formula & symmetry & case & theory & computed band-gap energy [eV] \\
\hline
HfZr$_2$MoC$_4$(11$\bar{2}$0) slab & R3m, #160 & 6.5-Å-thick slab & BLYP & 0.00 \\